Simulation summary

1. gas-phase reaction MgCp2 + H2O → MgCp(OH) + CpH: transition-state theory on r2SCAN-D4//PBE0-D3(BJ) (remark: not checked against measurements; the saddle lies below the separated products; the barrier from the reactants' complex may be much higher) log10(k_obs/s⁻¹) under pseudo-first-order conditions, 100 Pa co-reactant, 200 °C 2.2, log10(k_obs/s⁻¹) under pseudo-first-order conditions, 100 Pa co-reactant, 300 °C 2.4, log10(k_obs/s⁻¹) under pseudo-first-order conditions, 100 Pa co-reactant, 400 °C 2.6
2. the gas-phase reaction ZnBr2 + H2O → ZnBr(OH) + HBr: transition-state theory on ωB97M-V (remark: not checked against measurements; the saddle lies below the separated products; the barrier from the reactants' complex may be much higher) log10(k_obs/s⁻¹) under pseudo-first-order conditions, 100 Pa co-reactant, 200 °C -4.0, log10(k_obs/s⁻¹) under pseudo-first-order conditions, 100 Pa co-reactant, 300 °C -2.6, log10(k_obs/s⁻¹) under pseudo-first-order conditions, 100 Pa co-reactant, 400 °C -1.5
3. gas-phase reaction Mg(NEt2)2 + NH3 → Mg(NH2)(NEt2) + HNEt2: transition-state theory on PBE0-D3(BJ) (remark: not checked against measurements; the saddle lies below the separated products; the reactants first form a complex; the barrier from the reactants' complex may be much higher; at the collision or kT/h limit) log10(k_obs/s⁻¹) under pseudo-first-order conditions, 100 Pa co-reactant, 200 °C 7.0
4. gas-phase reaction Mg(NEtMe)2 + NH3 → Mg(NH2)(NEtMe) + HNEtMe: transition-state theory on ωB97M-V//PBE0-D3(BJ) (remark: not checked against measurements; the saddle lies below the separated products; the reactants first form a complex; the barrier from the reactants' complex may be much higher) log10(k_obs/s⁻¹) under pseudo-first-order conditions, 100 Pa co-reactant, 300 °C 6.7, log10(k_obs/s⁻¹) under pseudo-first-order conditions, 100 Pa co-reactant, 400 °C 6.1
5. gas-phase reaction SnBr4 + H2O → SnBr3(OH) + HBr: transition-state theory on PBE0-D3(BJ) (remark: not checked against measurements; the saddle lies below the separated products; the barrier from the reactants' complex may be much higher) log10(k_obs/s⁻¹) under pseudo-first-order conditions, 100 Pa co-reactant, 200 °C -4.8, log10(k_obs/s⁻¹) under pseudo-first-order conditions, 100 Pa co-reactant, 300 °C -3.3, log10(k_obs/s⁻¹) under pseudo-first-order conditions, 100 Pa co-reactant, 400 °C -2.3
6. gas-phase reaction Ti(OtBu)4 + H2O → Ti(OH)(OtBu)3 + tBuOH: transition-state theory on r2SCAN-D4//PBE0-D3(BJ) (remark: not checked against measurements; the saddle lies below the separated products; the barrier from the reactants' complex may be much higher) log10(k_obs/s⁻¹) under pseudo-first-order conditions, 100 Pa co-reactant, 200 °C -0.7, log10(k_obs/s⁻¹) under pseudo-first-order conditions, 100 Pa co-reactant, 300 °C -0.4, log10(k_obs/s⁻¹) under pseudo-first-order conditions, 100 Pa co-reactant, 400 °C -0.1
7. gas-phase reaction SiHMe3 + NH3 → SiMe3(NH2) + H2: transition-state theory on CCSD(T)//PBE0-D3(BJ) (remark: not checked against measurements; the barrier from the reactants' complex may be much higher) log10(k_obs/s⁻¹) under pseudo-first-order conditions, 100 Pa co-reactant, 200 °C -17.7, log10(k_obs/s⁻¹) under pseudo-first-order conditions, 100 Pa co-reactant, 300 °C -14.1, log10(k_obs/s⁻¹) under pseudo-first-order conditions, 100 Pa co-reactant, 400 °C -11.6
8. gas-phase reaction Sn(NMe2)4 + H2O → Sn(NMe2)3(OH) + HNMe2: transition-state theory on r2SCAN-D4//PBE0-D3(BJ) (remark: not checked against measurements; the reactants first form a complex; the barrier from the reactants' complex may be much higher) log10(k_obs/s⁻¹) under pseudo-first-order conditions, 100 Pa co-reactant, 200 °C 4.5, log10(k_obs/s⁻¹) under pseudo-first-order conditions, 100 Pa co-reactant, 300 °C 4.2, log10(k_obs/s⁻¹) under pseudo-first-order conditions, 100 Pa co-reactant, 400 °C 4.1
9. the gas-phase reaction AlMe2Cl + HF → AlMeFCl + CH4: transition-state theory on CCSD(T)//PBE0-D3(BJ) (remark: not checked against measurements; the reactants first form a complex; the barrier from the reactants' complex may be much higher) log10(k_obs/s⁻¹) under pseudo-first-order conditions, 100 Pa co-reactant, 200 °C 4.4, log10(k_obs/s⁻¹) under pseudo-first-order conditions, 100 Pa co-reactant, 300 °C 4.2, log10(k_obs/s⁻¹) under pseudo-first-order conditions, 100 Pa co-reactant, 400 °C 4.0
10. gas-phase reaction AsEt3 + HF → AsEt2F + C2H6: transition-state theory on ωB97M(2)//PBE0-D3(BJ) (remark: not checked against measurements; the barrier from the reactants' complex may be much higher) log10(k_obs/s⁻¹) under pseudo-first-order conditions, 100 Pa co-reactant, 200 °C -19.8, log10(k_obs/s⁻¹) under pseudo-first-order conditions, 100 Pa co-reactant, 300 °C -15.8, log10(k_obs/s⁻¹) under pseudo-first-order conditions, 100 Pa co-reactant, 400 °C -13.0
11. the gas-phase reaction GeH4 + H2O → GeH3(OH) + H2: transition-state theory on ωB97M-V//PBE0-D3(BJ) (remark: not checked against measurements; the barrier from the reactants' complex may be much higher) log10(k_obs/s⁻¹) under pseudo-first-order conditions, 100 Pa co-reactant, 200 °C -17.8, log10(k_obs/s⁻¹) under pseudo-first-order conditions, 100 Pa co-reactant, 300 °C -13.9, log10(k_obs/s⁻¹) under pseudo-first-order conditions, 100 Pa co-reactant, 400 °C -11.2
12. gas-phase reaction Te(tBu)2 + NH3 → Te(tBu)(NH2) + isobutane: transition-state theory on r2SCAN-D4//PBE0-D3(BJ) (remark: not checked against measurements; the barrier from the reactants' complex may be much higher) log10(k_obs/s⁻¹) under pseudo-first-order conditions, 100 Pa co-reactant, 200 °C -21.0, log10(k_obs/s⁻¹) under pseudo-first-order conditions, 100 Pa co-reactant, 300 °C -16.9, log10(k_obs/s⁻¹) under pseudo-first-order conditions, 100 Pa co-reactant, 400 °C -14.0
13. gas-phase reaction Pt(MeCp)Me3 + H2O → PtMe3(OH) + MeCpH: transition-state theory on ωB97M-V//PBE0-D3(BJ) (remark: not checked against measurements; the saddle lies below the separated products; a structure keeps a stray imaginary mode; the barrier from the reactants' complex may be much higher) log10(k_obs/s⁻¹) under pseudo-first-order conditions, 100 Pa co-reactant, 200 °C -9.5, log10(k_obs/s⁻¹) under pseudo-first-order conditions, 100 Pa co-reactant, 300 °C -7.4, log10(k_obs/s⁻¹) under pseudo-first-order conditions, 100 Pa co-reactant, 400 °C -6.1
14. gas-phase reaction Ge(NEt2)4 + H2O → Ge(NEt2)3(OH) + HNEt2: transition-state theory on r2SCAN-D4//PBE0-D3(BJ) (remark: not checked against measurements; the barrier from the reactants' complex may be much higher) log10(k_obs/s⁻¹) under pseudo-first-order conditions, 100 Pa co-reactant, 200 °C -6.1, log10(k_obs/s⁻¹) under pseudo-first-order conditions, 100 Pa co-reactant, 300 °C -4.8, log10(k_obs/s⁻¹) under pseudo-first-order conditions, 100 Pa co-reactant, 400 °C -3.8
15. the gas-phase reaction SiHCl3 + HF → SiFCl3 + H2: transition-state theory on ωB97M-V//PBE0-D3(BJ) (remark: not checked against measurements; the barrier from the reactants' complex may be much higher) log10(k_obs/s⁻¹) under pseudo-first-order conditions, 100 Pa co-reactant, 200 °C -12.3, log10(k_obs/s⁻¹) under pseudo-first-order conditions, 100 Pa co-reactant, 300 °C -9.6, log10(k_obs/s⁻¹) under pseudo-first-order conditions, 100 Pa co-reactant, 400 °C -7.7
16. the gas-phase reaction SiPh(OMe)3 + HF → SiPhF(OMe)2 + MeOH: transition-state theory on r2SCAN-D4//PBE0-D3(BJ) (remark: not checked against measurements; the barrier from the reactants' complex may be much higher) log10(k_obs/s⁻¹) under pseudo-first-order conditions, 100 Pa co-reactant, 200 °C -2.8, log10(k_obs/s⁻¹) under pseudo-first-order conditions, 100 Pa co-reactant, 300 °C -2.0, log10(k_obs/s⁻¹) under pseudo-first-order conditions, 100 Pa co-reactant, 400 °C -1.4
17. the gas-phase reaction TiCp2Cl2 + H2 → TiCp2HCl + HCl: transition-state theory on ωB97M-V//PBE0-D3(BJ) (remark: not checked against measurements) log10(k_obs/s⁻¹) under pseudo-first-order conditions, 100 Pa co-reactant, 200 °C -11.3, log10(k_obs/s⁻¹) under pseudo-first-order conditions, 100 Pa co-reactant, 300 °C -8.7, log10(k_obs/s⁻¹) under pseudo-first-order conditions, 100 Pa co-reactant, 400 °C -6.8
18. the gas-phase reaction Si2H6 + HF → SiH2(SiH3)F + H2: transition-state theory on CCSD(T)//PBE0-D3(BJ) (remark: not checked against measurements; the barrier from the reactants' complex may be much higher) log10(k_obs/s⁻¹) under pseudo-first-order conditions, 100 Pa co-reactant, 200 °C -11.9, log10(k_obs/s⁻¹) under pseudo-first-order conditions, 100 Pa co-reactant, 300 °C -9.1, log10(k_obs/s⁻¹) under pseudo-first-order conditions, 100 Pa co-reactant, 400 °C -7.2
19. gas-phase reaction InCp + HF → InF + CpH: transition-state theory on r2SCAN-D4//PBE0-D3(BJ) (remark: not checked against measurements; the saddle lies below the separated products; the barrier from the reactants' complex may be much higher) log10(k_obs/s⁻¹) under pseudo-first-order conditions, 100 Pa co-reactant, 200 °C 3.2, log10(k_obs/s⁻¹) under pseudo-first-order conditions, 100 Pa co-reactant, 300 °C 3.3, log10(k_obs/s⁻¹) under pseudo-first-order conditions, 100 Pa co-reactant, 400 °C 3.3
20. gas-phase reaction Mo(NtBu)2(NMe2)2 + H2O → Mo(NtBu)2(NMe2)(OH) + HNMe2: transition-state theory on ωB97M-V//PBE0-D3(BJ) (remark: not checked against measurements; the barrier from the reactants' complex may be much higher) log10(k_obs/s⁻¹) under pseudo-first-order conditions, 100 Pa co-reactant, 200 °C -0.2, log10(k_obs/s⁻¹) under pseudo-first-order conditions, 100 Pa co-reactant, 300 °C 0.2, log10(k_obs/s⁻¹) under pseudo-first-order conditions, 100 Pa co-reactant, 400 °C 0.4
21. gas-phase reaction IrCl3 + H2 → IrHCl2 + HCl: transition-state theory on ωB97M(2)//ωB97M-V (remark: not checked against measurements; oxidative addition wasn't searched) log10(k_obs/s⁻¹) under pseudo-first-order conditions, 100 Pa co-reactant, 200 °C 0.7, log10(k_obs/s⁻¹) under pseudo-first-order conditions, 100 Pa co-reactant, 300 °C 1.4, log10(k_obs/s⁻¹) under pseudo-first-order conditions, 100 Pa co-reactant, 400 °C 1.9
22. gas-phase reaction La(OEt)3 + NH3 → La(NH2)(OEt)2 + EtOH: transition-state theory on ωB97M-V//PBE0-D3(BJ) (remark: not checked against measurements; the saddle lies below the separated products; the reactants first form a complex; the barrier from the reactants' complex may be much higher) log10(k_obs/s⁻¹) under pseudo-first-order conditions, 100 Pa co-reactant, 200 °C -1.2, log10(k_obs/s⁻¹) under pseudo-first-order conditions, 100 Pa co-reactant, 300 °C 0.5, log10(k_obs/s⁻¹) under pseudo-first-order conditions, 100 Pa co-reactant, 400 °C 1.7
23. gas-phase reaction CoCl2 + H2 → CoHCl + HCl: transition-state theory on r2SCAN-D4//PBE0-D3(BJ) (remark: not checked against measurements; the saddle lies below the separated products; oxidative addition wasn't searched) log10(k_obs/s⁻¹) under pseudo-first-order conditions, 100 Pa co-reactant, 200 °C -9.5, log10(k_obs/s⁻¹) under pseudo-first-order conditions, 100 Pa co-reactant, 300 °C -6.6, log10(k_obs/s⁻¹) under pseudo-first-order conditions, 100 Pa co-reactant, 400 °C -4.8
24. gas-phase reaction Al(tBu)3 + HF → Al(tBu)2F + isobutane: transition-state theory on r2SCAN-D4//PBE0-D3(BJ) (remark: not checked against measurements; the reactants first form a complex; the barrier from the reactants' complex may be much higher) log10(k_obs/s⁻¹) under pseudo-first-order conditions, 100 Pa co-reactant, 300 °C 6.3, log10(k_obs/s⁻¹) under pseudo-first-order conditions, 100 Pa co-reactant, 400 °C 5.8